Simulation summary

LDA run on LiPd2Sb (Fm-3m), neutral Li-on-Sb antisite, 32-atom cell, from the pure elements (remark: doubtful: it includes the strain energy of another functional's geometry) finished: defect formation energy = 1.14 eV
PBE+D3 run on LiCuCl2 (P3m1) finished: CBM effective mass = 0.35 m_0
HSE06@PBE run on AlOCl (aluminum oxide chloride) (Pmmn), 2D slab, N = 2 layers finished: calculated energy gap = 7.33 eV
optB88-vdW run on orthorhombic germanium(II) selenide, 2D slab, 1L nanosheet (remark: doubtful: it includes the strain energy of another functional's geometry) finished: formation energy = -0.15 eV per atom
PBEsol run on Pt3Au (C2/c) finished: minimum nearest-neighbour distance = 2.755 angstrom
PBE+D3(BJ) run on ZrTe2 (P-3m1) finished: volume per atom = 28.1 A^3/atom
PET-OMat-S (machine-learned potential) run on Ge4Si3C (R3m), (11-20) surface, 3.7 Å thick film finished: surface energy σ = 0.56 J m⁻²
PBEsol run on GaAlInB5N8 (Pm) finished: CBM effective mass = 0.76 m_0
r2SCAN run on Hf4C3N (Pm-3m) finished: transverse elastic wave velocity in the polycrystal = 3.987 km/s, Debye temperature from elastic constants = 567.4 K
vdW-DF-C09 run on cubic sodium wolframate, neutral Na on the W site, supercell of 56 atoms finished: total spin moment per cell = 5 μB, maximum site-projected spin moment = 1.157 μB
PBEsol run on ZnSiN2 (P3m1) finished: Debye temperature from elastic constants = 670.8 K
HSE06 run on ordered Ba1.5Sr0.5S3 (Imm2) finished: calculated energy gap = 2.40 eV
rSCAN run on Bi (elemental bismuth), (0001) slab, ca. 8 Å thick, outermost bismuth exchanged for antimony finished: calculated energy gap = 0.00 eV
PBE run on cubic barium difluoride (Fm-3m), neutral F vacancy, supercell of 24 atoms finished: average nearest-neighbor outward relaxation at the defect site = 0.023 angstrom, maximum change in position of a host atom = 0.023 angstrom
PBE run on NbMoCr2N2 (P4mm) finished: elastic stiffness c33 = 509.0 GPa, elastic stiffness c44 = 104.5 GPa, Poisson's ratio νH in the Hill approximation = 0.281, speed of sound (longitudinal, polycrystalline) = 7.764 km/s, transverse elastic wave velocity in the polycrystal = 4.287 km/s, Debye temperature from elastic constants = 640.3 K
PET-OMat-S+D3(BJ) (machine-learned potential) run on ordered HgTe0.25S0.75 (P-43m) finished: compression modulus = 50 GPa
LDA run on MgTiN2 (Pnma), vanadium atom occupying a Ti lattice site, doped with 25% vanadium (remark: doubtful: the moment doesn't fit the electron count, so bands are partly filled on this k-mesh) finished: total spin moment per cell = 0.751 μB, maximum site-projected spin moment = 0.571 μB
PBE run on ordered Si1.5Ge0.5C (I-4m2), N atom occupying a C lattice site, doped with 25% nitrogen finished: electronic density of states near the Fermi level (within about 0.4 eV) = 0.177 states/eV per atom
PBEsol run on HgZnSiSe4 (I-4), neutral Hg vacancy, 35-atom cell, from the pure elements (remark: doubtful: it includes the strain energy of another functional's geometry) finished: defect formation energy = 2.44 eV
PET-MAD-S 1.6+D3(BJ) (machine-learned potential) run on PtPdSe2S2 (P2_1/c), (001) surface, 8.4 Å thick film finished: surface energy σ = 0.85 J m⁻²
PBEsol run on Ga2PBi (R3m) finished: electronic density of states near the Fermi level (within about 0.2 eV) = 0.168 states/eV per atom, average vF = 4.524 10⁵ m/s
r2SCAN run on ScYO3 (Cm) finished: mean nearest-neighbour (NN) distance of scandium for a coordination number of 4 = 2.107 angstrom
PBEsol run on ordered Sn0.5Ge0.5 (P3m1), (11-20) surface, 8.6 Å film with H-terminated surfaces finished: valence band maximum below the vacuum level = 4.46 eV
PW91 run on Li2PtH4 (I4/mmm) finished: CBM effective mass = 0.36 m_0